Within HISS, hydrogen interstitial (H_i) in a-In-Ga-Zn-O with In:Ga:Zn = 5:1:6 (structure 6, 162 atoms per cell, E_F = E_C, μ = ½E(H2)) (remark: a learned potential made the glass; not checked against measurements; includes a lasting rearrangement of the glass) is found to have a formation energy of the charge -1 defect at its most stable site as an OH group with two electrons trapped alongside of 0.20 eV.